r²SCAN+U shifted to the HSE06 gap run on CoZn3O4 in Pmn2_1 finished: refractive index at 589 nm (along a) = 2.09, refractive index at 589 nm (along b) = 2.10, refractive index at 589 nm (along c) = 2.10
r²SCAN shifted to the HSE06 gap with spin–orbit coupling run on NpPbLiO5 in C2/c finished: refractive index at 589 nm (at 51° from a) = 2.14, refractive index at 589 nm (along b) = 2.27, refractive index at 589 nm (at 26° from c) = 2.34
r²SCAN shifted to the HSE06 gap with spin–orbit coupling run on YbCs2IBrCl2 in I4mm finished: refractive index at 589 nm (across c) = 1.76, refractive index at 589 nm (along c) = 1.75
r²SCAN shifted to the HSE06 gap run on TeSeO4 in Cc finished: refractive index at 589 nm (along c) = 1.97, refractive index at 589 nm (along b) = 2.13, refractive index at 589 nm (perpendicular to the bc plane) = 2.30